DFT results

r2SCAN predicts that a neutral vacancy on the silicon sublattice (VSi) (site 2 of 2) in Zr2NiSi3 (Fmmm, No. 69) (24-atom cell, μi = μi(pure element)) has a formation energy E_f of 1.95 eV.
PBEsol+DMFT predicts that the (110) surface of Mn2CoSn (F-43m) (8.4 Å film) has a calculated energy band gap of 0.00 eV.